Computed values

NaTl₂USe₄ (P2/m, No. 10) by r2SCAN+rVV10 -> average Bader volume of Na 9.3 Å³, average Bader volume of Tl 30.6 Å³, average Bader volume of U 20.2 Å³, average Bader volume of Se 34.2 Å³
Ti₄Co₄Ge₇ (I4/mmm, No. 139) by r²SCAN -> average Bader volume of Ti 10.7 Å³, average Bader volume of Co 11.7 Å³, average Bader volume of Ge 16.6 Å³